Calculated properties

formula & case & functional & smallest bond length between N of the adsorbate and Co of the surface [Å] & d_max(N-H) within the adsorbate [Å] \\
\hline
NH3 on Al/Co-terminated CoAl(110) with 6.6 preadsorbed AlCl per nm² & slab cell with a surface area of 0.91 nm² & rev-vdW-DF2 & 2.06 & 1.03 \\